1. gaseous nPrOH, name: 1-propanol: CCSD(T)//ωB97X-D3(BJ) vertical ionization energy 10.72 eV, adiabatic ionization energy 9.94 eV
2. the aqueous oxidation of the Ge-S bond of GeH2(OH)-SGeH3 (a cluster model of GeS2) by H2O2, 3 further explicit waters, etchant at 1 mol/L, multistep oxidation: r²SCAN-D4/SMD//B3LYP-D4 (remark: this method missed its lab check; the change with temperature is unreliable; leaves out a competing branch in which the oxidant splits; B3LYP-D4 and ωB97M-V disagree, so the saddle may be misplaced) log10 of the Eyring rate per bond in s⁻¹ (80 °C, 1 mol/L of etchant) -2.0
3. bare RuAl(110) following sulfur adsorption, 12.0 × 10¹⁴ cm⁻² S added, simulation cell with a 1.00 nm² cross-section parallel to the surface: r²SCAN+rVV10 (remark: a rebuilt layer, which a real surface needn't reach; r2SCAN+rVV10's magnetism here may be an artefact) mean Bader charge before the modification (lifted surface Al bonded to 3 S of the added atoms) 1.72 e, mean Bader charge after the modification (lifted surface Al bonded to 3 S of the added atoms) 2.25 e, mean length of the intact back bonds to Ru before the modification (lifted surface Al bonded to 3 S of the added atoms) 2.578 Å, mean length of the intact back bonds to Ru after the modification (lifted surface Al bonded to 3 S of the added atoms) 2.646 Å
4. Si, H-Se pair (H_i–Se_Si), charge 0, C3v symmetry, local vibrational mode: the 2nd highest of 2, a bend or wag of H across its bond to Si, 2-fold degenerate: PBEsol at r²SCAN's lattice harmonic wavenumber (64-site cell, one k-point) 764 cm-1
5. ZnTe [F-43m, cubic], Lomer dislocation, 1/2⟨110⟩(001) slip system, line along ⟨110⟩, most stable core structure found, dipole array with a core–core distance of 21 Å: r²SCAN (remark: not checked against measurements; the crystal between the cell's cores is strongly sheared) shortest Zn-Te bond (at the Te core) 2.52 Å, longest Zn-Te bond (at the Te core) 2.92 Å, Te-Te bond length (at the Te core) 2.90 Å
6. Al(CH3)2(a) + WOCl4(a) → Al(CH3)2Cl(a) + WOCl3(a) on a W(110) surface: harmonic transition-state theory on r²SCAN+rVV10//rev-vdW-DF2 (remark: the same calculation in rev-vdW-DF2 missed its lab check on barriers; the saddle is only one stage's, and another may be higher; the barrier may be too low, as DFT didn't follow the whole path; DFT didn't follow the whole path) log10 of the forward rate constant in s⁻¹ (200 °C, per site at unit coverages) 11.9, log10 of the forward rate constant in s⁻¹ (300 °C, per site at unit coverages) 11.8, log10 of the forward rate constant in s⁻¹ (400 °C, per site at unit coverages) 11.7, log10 of the backward rate constant in s⁻¹ (300 °C, per site at unit coverages) 4.4
7. gas-phase reaction Ag(OMe) → Ag + OMe: a collision-limit estimate on PBE0-D3(BJ) (remark: not checked against measurements) log10 of an upper bound on the high-pressure rate constant in s⁻¹ (200 °C) -0.9, log10 of an upper bound on the high-pressure rate constant in s⁻¹ (300 °C) 2.0, log10 of an upper bound on the high-pressure rate constant in s⁻¹ (400 °C) 4.0
8. CCHCHCHO adsorbed on Mo(321): RPBE//rev-vdW-DF2 (remark: the same calculation in rev-vdW-DF2 missed its lab check) formation energy (against CH4(g), H2O(g) and H2(g)) 4.34 eV
9. the gas-phase dissociative electron attachment e⁻ + MgCl(OEt) → MgCl + OEt⁻: r²SCAN-D4//ωB97X-D3(BJ) (remark: not checked against measurements) thermochemical threshold energy at 0 K 2.24 eV
10. the aqueous equilibrium [VO2Cl(H2O)3] + Cl⁻ + H⁺ ⇌ [VOCl2(OH)(H2O)2] + H2O: ωB97M-V/SMD//B3LYP-D4 with no outer waters and a literature proton hydration energy (remark: not checked against measurements, and ωB97M-V/SMD's mean absolute error on binding constants is 8.1 log units) log10 of the equilibrium constant at 25 °C 2.2, standard Gibbs energy of reaction at 25 °C -12.7 kJ/mol
11. bilayer-stepped 4H-SiC(0001), otherwise H-saturated, reaction H2O(g) → OH* + H* (dissociative adsorption; OH goes to the Si atom and H to the C atom) at an atom of a step's edge and a top atom bonded to it (bare C and bare Si), cell cross-section 2.62 nm² parallel to the surface: ωB97M-V//r²SCAN+rVV10 (remark: r2SCAN+rVV10 missed its lab check on barriers) activation barrier (from the adsorbed state) 0.37 eV, transition-state energy (relative to the separated reactants) -0.96 eV, reverse barrier 3.11 eV
12. amorphous gallium-zinc oxide (5:1 Ga:Zn), H atom (neighbours Ga at 1.59 Å (which has 3 O), Ga at 1.90 Å (5 O); nearest O at 2.58 and 2.66 Å) at an O vacancy holding one H (charge 0; as H on metal; the missing O was bonded to 3 Ga; nearest metals Ga at 1.8 Å, Ga at 2.0 Å, Ga at 2.1 Å, Ga at 3.2 Å and Ga at 3.4 Å): LAK on r²SCAN geometries (remark: a learned potential made the glass; it may ionize in a larger cell; this form is never the stable one in HSE06) net s spin on the atom (in its PAW sphere) 0.009 electrons
13. GaAl7N8 [Cm], Ta on Al's site, an ordered alloy, on the 4b site with 4 N neighbours at a mean 1.89 Å: HSE zero phonon line (hole capture at charge +1) 3.29 eV, relaxation energy (hole capture at charge +1) 0.80 eV, mean phonon energy (hole capture at charge +1) 85 meV, lower bound on the Huang Rhys factor (hole capture at charge +1) 9.3, classical barrier to nonradiative capture (hole capture at charge +1) 1.94 eV, emission peak if radiative (hole capture at charge +1) 2.49 eV
14. β-Si3N4, N monovacancy, charge +2, spin 1/2, on the N site with 3 Si at a mean 1.73 Å, about Cs symmetry, nucleus: N with 3 Si at 1.68 to 1.76 Å, 1.68 Å from the atom with the most spin, mean of 2 alike: HSE (remark: this charge is never the stable one) net p spin on the atom (in its PAW sphere) 0.027 electrons
15. monolayer MoS2 capped with amorphous Al2O3, S atom (bonded to 3 Mo at 2.38 to 2.40 Å; 3.2 Å from the defect's centre; 1.5 Å into the monolayer MoS2 from the interface) at an O dangling bond (backed by one Al) (charge -1; 1.3 Å into the amorphous Al2O3 from the interface) in a stack: r²SCAN ΔSCF on HSE06+D3(BJ) geometries (remark: atoms' shifts narrowly missed their lab check; one small model of the interface) core-level S 2p binding-energy shift (relative to the same atom without the defect) -0.27 eV
16. gas-phase reaction Ga(NEtMe) → GaH + MeN=CHMe: transition-state theory on ωB97M(2)//PBE0-D3(BJ) (remark: not checked against measurements; the saddle lies below the separated products) log10 of the high-pressure rate constant in s⁻¹ (200 °C) -2.0, log10 of the high-pressure rate constant in s⁻¹ (300 °C) 0.8, log10 of the high-pressure rate constant in s⁻¹ (400 °C) 2.7